First-principles data

Within r2SCAN meta-GGA, hexagonal Cu2 Ga2 Hf1 Zr1 (space group P-6m2) is found to have a Cu–Ga nearest-neighbor distance of 2.44 angstrom, a Zr–Cu nearest-neighbor distance of 2.77 angstrom and a Hf–Ga nearest-neighbor distance of 2.82 angstrom.
Within r2SCAN meta-GGA, tetragonal Bi2 I1 O4 Tb1 (space group P4/mmm) is found to have a Bi–O nearest-neighbor distance of 2.24 angstrom, a Tb–O nearest-neighbor distance of 2.40 angstrom and a Bi–I nearest-neighbor distance of 3.65 angstrom.